First-principles data

When Lu2CdSe4 (space group Fd-3m) is calculated with r²SCAN+rVV10, the shear modulus μ is 20 GPa and the Young modulus is 55 GPa.

When the (110) surface of Bi2Ti4O11 (space group C2/m) is calculated with r2SCAN, the VBM depth below vacuum is 6.38 eV.

We ran r2SCAN on Sr5Zn6 (space group Cmmm, orthorhombic) and found that its bulk modulus B is 28 GPa.

We ran an optimally tuned hybrid (PBE-based, with a spin-orbit correction) on RbCu2VS4 (space group Ama2, orthorhombic) and found that its theoretical direct–fundamental bandgap difference (optimally tuned hybrid functional) is 0.09 eV.

In the lab, Nb3Al (Pm-3n) shows a density of 7.29 g/cm³. We ran r2SCAN on A15 Nb3Al (space group Pm-3n) and found that its D_calc is 7.29 g/cc, its signed distance to the hull of all other phases (positive above) is 37 meV/atom, its cohesive energy Ec is 5.95 eV per atom and its density of states at the Fermi level is 1.65 per eV per atom.

When SrLa2Te3 (space group P-3m1) is calculated with r²SCAN+rVV10, the V/N is 34.9 A^3/atom.

When cubic perovskite SrNbO3 is calculated with r2SCAN, the D_calc is 5.76 g/cc, the signed distance to the hull of all other phases (positive above) is 4 meV/atom, the cohesive energy Ec is 6.44 eV per atom and the density of states at the Fermi level is 0.24 per eV per atom.

We ran Boltzmann equation in the hybrid HSE06 on ScAsS (space group Pnma, orthorhombic) (temperature: 300) (remark: without scattering by electrons, k-mesh untested) and found that its κl,avg (HSE06, T = 300 K) is 8.94 W/m·K, its lowest directional lattice thermal conductivity at 300 K from the Boltzmann transport equation with HSE06 is 3.69 W/m·K and its HSE06 Boltzmann-transport lattice thermal conductivity anisotropy (highest/lowest direction) at 300 K is 3.29.

We ran r2SCAN on Fe4Al3Si (space group I4/mmm, tetragonal) and found that its magnetic moment is 0.00 μ_B/atom.

We ran r2SCAN on the (11-20) surface of Li2Ni3Zn4 (space group P-3m1, trigonal) (non-spin-polarized) and found that its surface energy σ is 1.33 J m⁻².

When PdPtTe (space group P4/nmm, tetragonal) is calculated with r²SCAN+rVV10, the magnetic moment is 0.00 μ_B/atom.

When ilmenite-type TiSnO3 is calculated with derived from AMSET without the carriers' screening of phonons (r²SCAN's bands fitted to HSE06's, with spin-orbit coupling), and from the phonons' Boltzmann equation (r²SCAN+U+rVV10), the maximum p-type thermoelectric figure of merit at 600 K (κL scaled from 300 K) is 0.0246.